compound, symmetry, system, theory, "band gap of the bands used, in HSE06 with spin-orbit coupling [eV]"
zircon-type YAsO4, I41/amd, -, r2SCAN's bands fitted to HSE06's (with spin-orbit coupling), 6.09
AgCd2AlS4, I-4, -, r2SCAN's bands fitted to HSE06's (with spin-orbit coupling), 2.39
InAgTeSe, I212121, -, r2SCAN's bands fitted to HSE06's (with spin-orbit coupling), 0.81
ReTeSe, F-43m, -, r2SCAN's bands fitted to HSE06's (with spin-orbit coupling), 0.41
MgCu2GeTe4, I-42m, -, r2SCAN's bands fitted to HSE06's (with spin-orbit coupling), 0.79
Ga2SiTe, I-42d, -, r2SCAN's bands fitted to HSE06's (with spin-orbit coupling), 1.31
AlAg2BSe4, I-4, -, r2SCAN's bands fitted to HSE06's (with spin-orbit coupling), 2.35
YCu2ScTe4, P2/m, -, r2SCAN's bands fitted to HSE06's (with spin-orbit coupling), 0.49
TaCu2RbS4, Ama2, -, r2SCAN's bands fitted to HSE06's (with spin-orbit coupling), 3.14
Ga2Ag2TeSe3, C2, -, r2SCAN's bands fitted to HSE06's (with spin-orbit coupling), 1.29
LiGaTeS, I212121, -, r2SCAN's bands fitted to HSE06's (with spin-orbit coupling), 2.84
Al2PbTe4, P4/nbm, -, r2SCAN's bands fitted to HSE06's (with spin-orbit coupling), 1.19
BeHgTe2, I-42d, -, r2SCAN's bands fitted to HSE06's (with spin-orbit coupling), 1.61
wurtzite-derived MgGeN2, -, -, r2SCAN's bands fitted to HSE06's (with spin-orbit coupling), 4.18
Mo2SBr2, Cmcm, -, r2SCAN's bands fitted to HSE06's (with spin-orbit coupling), 1.79
NbI2Br2, Immm, -, r2SCAN's bands fitted to HSE06's (with spin-orbit coupling), 1.53
Sn2Zn2Sb3P, C2, "temperature: 900, bands: hse06, carriers: electrons, doping: 19", r2SCAN's bands fitted to HSE06's (with spin-orbit coupling), 0.55
chalcostibite CuSbS2, -, -, r2SCAN's bands fitted to HSE06's (with spin-orbit coupling), 1.60
RbZn4P3, P4/mmm, -, r2SCAN's bands fitted to HSE06's (with spin-orbit coupling), 0.97
Bi2SrTe4, R-3m, -, r2SCAN's bands fitted to HSE06's (with spin-orbit coupling), 0.33
ZnMg2Te3, Cc, -, r2SCAN's bands fitted to HSE06's (with spin-orbit coupling), 2.57
GaZnPS, R3m, -, r2SCAN's bands fitted to HSE06's (with spin-orbit coupling), 2.76
AlGaCu2SeS3, P1, -, r2SCAN's bands fitted to HSE06's (with spin-orbit coupling), 2.37
ordered AlSb0.75As0.25, P-43m, -, r2SCAN's bands fitted to HSE06's (with spin-orbit coupling), 1.23
IrTe6Cl3, R-3c, -, r2SCAN's bands fitted to HSE06's (with spin-orbit coupling), 1.28
BaSe2S, P-421m, -, r2SCAN's bands fitted to HSE06's (with spin-orbit coupling), 1.86
Bi2OSe2, P4/nmm, "temperature: 900, bands: hse06, carriers: holes, doping: 19", r2SCAN's bands fitted to HSE06's (with spin-orbit coupling), 0.36
SrGa4Se7, Pc, "temperature: 900, bands: hse06, carriers: holes, doping: 19", r2SCAN's bands fitted to HSE06's (with spin-orbit coupling), 2.55
Th3PN3, R-3, -, r2SCAN's bands fitted to HSE06's (with spin-orbit coupling), 1.13
CaRbAs, P63/mmc, "temperature: 900, bands: hse06, carriers: holes, doping: 19", r2SCAN's bands fitted to HSE06's (with spin-orbit coupling), 1.37
MgAg2SiTe4, I-42m, -, r2SCAN's bands fitted to HSE06's (with spin-orbit coupling), 1.19
ordered Mg0.8Cd0.2Se, Cmc21, "temperature: 900, bands: hse06, carriers: electrons, doping: 19", r2SCAN's bands fitted to HSE06's (with spin-orbit coupling), 3.03